DFT results

Ta5Nb6Re3Os4 [Cmmm, orthorhombic] was studied in r²SCAN, where its mass per unit volume equals 15.63 g/cm^3 and its total DOS at the Fermi energy equals 0.50 per eV per atom.
GaSiBr3 [P21/m, monoclinic] was studied in r²SCAN, where its net magnetic moment μ equals 0.00 μ_B/atom.
SrRh4P12 [Im-3, cubic] was studied in PBE, where its heat of formation equals -0.65 eV/atom.
Within r²SCAN, Y2Pt3Si [Pc, monoclinic] is found to have a net magnetic moment μ of 0.00 μ_B/atom.
Th6O3N3Te8 [Amm2] was studied in r²SCAN+rVV10, where its net magnetic moment μ equals 0.00 μ_B/atom.
Fe2ClF5 [Imm2, orthorhombic] (element: Fe) was studied in r²SCAN+U+V (U and V by linear response), where its maximum local magnetic moment (r2SCAN+U+V) equals 4.06 Bohr magnetons.
Within r²SCAN+U, Y2Cr3O12 [C2, monoclinic] is found to have a net magnetic moment μ of 0.00 μ_B/atom.
ScAg4 [I4/m, tetragonal] was studied in r²SCAN, where its net magnetic moment μ equals 0.00 μ_B/atom.